DFT results

crystal & case & method & remark & result \\
\hline
a-InGaZnO4 & O atom (bonded to 1 In, 1 Ga and 2 Zn; 2.99 Å from the defect) at an O vacancy holding one H (charge -1; as H on metal; the missing O was bonded to 2 In and 2 Zn; nearest metals Zn at 1.6 Å, Zn at 2.2 Å, In at 2.3 Å, In at 2.6 Å and Zn at 3.1 Å) & LAK on r2SCAN geometries & such values missed their lab check; a learned potential made the glass; it may ionize in a larger cell; metals trap two of the electrons, and in HSE06 such forms are almost never as stable as charge +1; includes a lasting rearrangement of the glass & quadrupole coupling C_Q of ¹⁷O -3.05 MHz \\
amorphous oxide with a metal composition of In:Ga:Zn = 4:2:3 & O atom (bonded to 2 In, 1 Ga and 1 Zn; 2.70 Å from the defect) at interstitial H (charge -1; as H on metal; nearest metals In at 2.0 Å, In at 2.0 Å, In at 2.3 Å, Zn at 3.0 Å and Zn at 3.0 Å) & HSE06 on r2SCAN geometries & such values missed their lab check; a learned potential made the glass; usually not the lowest form at this charge; includes a lasting rearrangement of the glass & quadrupole coupling C_Q of ¹⁷O -2.01 MHz \\
amorphous GaZnO_x (Ga/Zn = 1/1) & O atom (bonded to 1 Ga and 3 Zn; 3.50 Å from the defect) at an O vacancy holding two H (charge +2; as one H on metal and a hydroxyl; the missing O was bonded to 2 Ga and 2 Zn; nearest metals Ga at 1.8 Å, Zn at 2.6 Å, Zn at 2.9 Å, Ga at 3.0 Å and Zn at 3.1 Å) & LAK on r2SCAN geometries & such values missed their lab check; a learned potential made the glass & quadrupole coupling C_Q of ¹⁷O 1.98 MHz \\
amorphous In-Zn oxide (In:Zn = 1:1) & O atom (bonded to 3 In and 1 Zn; 3.03 Å from the defect) at interstitial H (charge +1; as a hydroxyl; nearest metals In at 2.5 Å, In at 2.7 Å, In at 2.7 Å, Zn at 2.8 Å and Zn at 2.9 Å) & HSE06 on r2SCAN geometries & such values missed their lab check; a learned potential made the glass; includes a lasting rearrangement of the glass; the sign means little, as η is near 1 & quadrupole coupling C_Q of ¹⁷O 1.71 MHz \\
amorphous InGaO_x (In/Ga = 1/2) & O atom (bonded to 2 In and 1 Ga; 3.61 Å from the defect) at an O vacancy holding one H (charge -1; as H on metal; the missing O was bonded to 4 In; nearest metals In at 2.0 Å, In at 2.1 Å, In at 2.2 Å, In at 2.8 Å and Ga at 3.3 Å) & HSE06 on r2SCAN geometries & such values missed their lab check; a learned potential made the glass; metals trap two of the electrons, and in HSE06 such forms are almost never as stable as charge +1 & quadrupole coupling C_Q of ¹⁷O 6.09 MHz \\
amorphous oxide with a metal composition of In:Ga:Zn = 5:1:3 & O atom (bonded to 2 In and 2 Zn at 1.95 to 2.19 Å) (the lower in coupling of 2 such), pristine, quenched model 2 & r2SCAN with semicore states & such values missed their lab check; a learned potential made the glass & quadrupole coupling C_Q of ¹⁷O -1.63 MHz \\
amorphous oxide with a metal composition of In:Ga:Zn = 3:1:2 & O atom (bonded to 4 In at 2.09 to 2.19 Å), pristine, quenched model 4 & r2SCAN & such values missed their lab check; a learned potential made the glass & quadrupole coupling C_Q of ¹⁷O 2.28 MHz; field-gradient asymmetry η 0.40 \\
amorphous oxide with a metal composition of In:Ga:Zn = 3:1:1 & O atom (bonded to 4 In; 3.32 Å from the defect) at an O vacancy holding one H (charge -1; as H on metal; the missing O was bonded to 2 In and 2 Zn; nearest metals Ga at 1.6 Å, In at 1.6 Å, Zn at 2.1 Å, Ga at 3.2 Å and Zn at 3.4 Å) & HSE06 on r2SCAN geometries & such values missed their lab check; a learned potential made the glass; it may ionize in a larger cell; metals trap two of the electrons, and in HSE06 such forms are almost never as stable as charge +1 & quadrupole coupling C_Q of ¹⁷O -2.26 MHz \\